BeH2P2O5 (I213) by r2SCAN+rVV10 → V/N 25.1 Å³/atom
C2CsN3 (P1) by r2SCAN+rVV10 → energy above the convex hull of competing phases 31 meV per atom
perovskite GaO3Y (Pnma) by PBEsol, fully quasi-harmonic → fully quasi-harmonic average linear thermal expansivity at 300 K using the PBEsol functional 9.3 ×10⁻⁶ K⁻¹
EuLi2Te2 (I4/mmm) by GGA-PBE → calculated density 5.33 g cm⁻³, energy above the convex hull of competing phases 116 meV per atom, atomisation energy per atom 3.19 eV atom⁻¹
Be2Co2Zr (I4/mmm) by r²SCAN → magnetic moment per atom 0.00 μB/atom
FeMn2O6Sb (R3) by r2SCAN+U → calculated density 5.58 g cm⁻³, energy above the convex hull of competing phases -22 meV per atom [experimental value: FeMn2O6Sb (ilmenite type, R-3): density = 5.63 g/cm³]
CoFeOsSi (F-43m) by r²SCAN → max. atomic moment 3.09 μB, magnetization 1.20 T, absolute DOS spin polarization at EF 73 %, E(lowest non-FM order) − E(FM) 177.7 meV per magnetic atom
KCo2O3 (Cc), transition: Curie by r2SCAN+U fit to orders → Weiss temperature θ from a fit to spin-configuration energies -666 K
BaBeS6Sn2 (P1) by r2SCAN+rVV10 → magnetic moment per atom 0.00 μB/atom
AuF6Li2 (P42/mnm) by r²SCAN → V/N 11.5 Å³/atom
F6GaTl (R-3) by r²SCAN → formation enthalpy -2.44 eV atom⁻¹
FeLiO2 (P41212) by r²SCAN → max. atomic moment 3.54 μB, magnetization 0.00 T, E(lowest non-FM order) − E(FM) -383 meV per magnetic atom [experimental value: FeLiO2 (tetragonal, I41/amd): ordered moment = 4.5 μB (for Fe, 77 K)]
Co2MnNPt (P4/mmm) by r²SCAN → max. atomic moment 3.20 μB, magnetization 1.51 T, absolute DOS spin polarization at EF 56 %, E(lowest non-FM order) − E(FM) 45 meV per magnetic atom
monoclinic Cu2S3Si by DD-r2SCANH with spin-orbit coupling → bandgap difference (lowest direct − fundamental, DD-r2SCANH) 0.00 eV
F5FeMn2O (Pmn21) by HSE06 (remark: from a coarse k-mesh) → HSE06 mean altermagnetic band splitting 0.001 eV
KS (P-62m) by r²SCAN → calculated density 1.93 g cm⁻³, energy above the convex hull of competing phases -41 meV per atom, atomisation energy per atom 3.01 eV atom⁻¹ [experimental value: density = 1.973 g/cm³]